Computed values

DFT-HSE06 predicts that Cu2Li2MoO4 (C2/m) (remark: doubtful) has a calculated electronic band gap of 0.30 eV.

DFT-PBEsol gives MgY2SnO6 (P-6m2) a mh* (harmonic average over directions) of 1.429 m₀.

DFT-r2SCAN gives Co3Fe2NiPt2 (Amm2) a N(E) within ~0.2 eV of EF of 0.662 states/eV per atom, a spin polarisation in the vicinity of the Fermi level of -63.27 % and a maximum local spin moment of 2.929 μ_B.

DFT-PBEsol predicts that Ag2GeHgS2Te2 (Aem2) has a ΔHf of -0.12 eV/atom.

SCAN0 gives Ge2O6PbSr (Fm-3m) (-0.75% axial strain in the [111] direction) a calculated min. direct gap of 3.047 eV.

DFT-r2SCAN gives ZnHg3STe3 (Pmm2) a ΔHf of -0.28 eV/atom.

SOGGA11 predicts that NbSn2 (Fddd) has a N(E) within ~0.4 eV of EF of 0.534 states/eV per atom.

r²SCAN+D4 predicts that Cl4Si (I-43m) (P = 1 GPa) has an atomic volume of 29.1 Å^3/atom.

DFT-HSE06 gives FeNiPt2 (P4/mmm) a calculated electronic band gap of 0.00 eV.

DFT-HSE06 predicts that high-pressure clinoenstatite (MgO3Si) (C2/c) has a shortest O–neighbor distance in the first coordination shell of 1.588 Å and a longest O–neighbour distance in the first coordination sphere of 1.674 Å.

DFT-PBEsol gives Al2BaHfO6 (R-3) an electron band mass of 0.55 m₀.

DFT-r2SCAN gives TiMnIrRu (P42/mmc) a N(E) within ~0.2 eV of EF of 0.473 states/eV per atom, a spin polarisation in the vicinity of the Fermi level of 74.91 %, an isotropic shear modulus μ (Hill approximation) of 114.0 GPa, a Hill Young's modulus EH of 292.9 GPa, a second-order elastic constant C11 of 377.5 GPa and a second-order elastic constant C12 of 122.1 GPa.

r²SCANh predicts that Cd3S2Te4Zn3 (P3m1) has a calculated electronic band gap of 0.95 eV.

DFT-r2SCAN gives Pt3W2 (P3m1) (P = 12 GPa) an a of 2.767 Å, a cell length c of 22.56 Å, a calculated density of 21.15 g/cm³, a mean nearest-neighbour distance of 2.701 Å and a ⟨dNN⟩ (W site, 12-fold coordination) of 2.761 Å.

DFT-HSE06 gives GeSi2 (P-3m1) ((0001) plane strained biaxially by -1.2%) an atomic volume of 20.5 Å^3/atom.

B3LYP predicts that F (Cmce) (at 6 GPa) has a calculated electronic band gap of 6.26 eV.

N12 gives NbS2Se6Sn3 (P3m1) a N(E) within ~0.4 eV of EF of 0.245 states/eV per atom.

SevenNet-0 (machine-learned potential) gives LaNbS4 (I4_1/a) (remark: without LO-TO splitting) a highest Γ-point phonon frequency of 425 cm^-1.

DFT-HSE06 gives Pb2CdBi2 (I4/mmm) (remark: doubtful: it relaxed to a cell whose proportions differ from the given one's by over 8%) an atomic volume of 37.1 Å^3/atom.

DFT-PBEsol gives CoFeNiV (Pmmm) (remark: doubtful) an atomic volume of 10.7 Å^3/atom.

WC gives RbS2Sc (P6_3/mmc) (fixed CsScS2 cell) an electron band mass of 0.72 m₀.

MS-B86bl gives AgMg3Y4 (P4/mmm) ((110) plane strained biaxially by -1%) a N(E) within ~0.2 eV of EF of 0.990 states/eV per atom.

DFT-HSE06 predicts that CoLaZn6 (P4/mmm) (remark: not the ground state) has a frequency of the lowest Γ-point optical mode (negative values denote imaginary frequencies) of 32.99 cm^-1.

DFT-PBEsol gives Mg4O9Ta2 (P-3) a mh* (harmonic average over directions) of 1.302 m₀ and a relative energy vs. the P-3c1 ordering with 50% heteroatomic pairs of 191.2 meV per atom.